First-principles data

Within PBE+D3(BJ), Se5S [C2, #5] is found to have a bulk modulus of 25 GPa.
A Fe atom occupying a Cu lattice site in Au3Cu [P4/mmm, #123] (1-in-8 replacement) was studied in GGA-PBEsol, where its energy of substitution equals 0.65 eV.
The (0 1 0) face of Cd4SSeTe2 [Cm, #8] (8.8 Å slab) was studied in GGA-PBE, where its ionisation energy equals 5.49 eV.
The (111) surface of Pd [Fm-3m] (6.7 Å film) was studied in RPBE, where its DOS within ~0.2 eV of E_F equals 2.366 states/eV per atom.
The (11-20) face of hafnium(III) nitride [P6_3mc, #186] (5.2 Å slab) was studied in GGA-PBEsol, where its DOS within ~0.2 eV of E_F equals 0.435 states/eV per atom.
Within GGA-PBEsol, a Ge atom occupying a Si lattice site in willemite-II trisilicon tetranitride (1-in-12 replacement) is found to have a lattice parameter a of 6.486 angstrom, an average bond length at the dopant site (4 nearest neighbors) of 1.842 angstrom and a change in cell volume per atom of 1.355 %.
Sn3SiGe [Pm, #6] was studied in GGA-PBE, where its theoretical bandgap equals 0.00 eV.
A neutral Zn vacancy (site 3 of 5) in CdZn5S6 [P3m1, #156] (48-site supercell, all Δμ = 0 relative to the elemental phases) was studied in GGA-PBEsol, where its formation enthalpy equals 4.05 eV.